{"formula": "InAl3As4", "sg": "P-43m", "case": "Sn on Al's site, an ordered alloy", "xc": "DFT-r2SCAN", "remark": "this charge state isn't settled", "nearest-neighbor Sn-As distance (charge state 0) [Å]": 2.70, "displacement of Sn from the lattice site in charge state 0 [Å]": 0.02}